First-principles data

gas-phase dissociation Mo(O)Et → MoO + C2H5 by CCSD(T)//ωB97X-D3(BJ) (remark: not checked against measurements; some of this molecule's thresholds have a large triples correction) => dissociation energy at 0 K 2.74 eV